Compound, Theory, Energy of segregation from the bulk [eV], Shift in the Schottky barrier for electrons [eV]
"C for Ge in the film (site 3, with 5 Ti, 1 Ge and 1 Si as neighbours) at a contact of amorphous Ti0.50(Si,Ge)0.50 on Si0.5Ge0.5, sample 13", "HSE06 (VASP, unrelaxed)", -0.04, -0.036
"antimony dopant replacing silicon at site 1 of atomic plane 2 (coordinated by 4 Si) at the interface between silicon and amorphous Ti₀.₅₀Si₀.₅₀, sample 14", HSE06 + SOC, -0.61, -0.022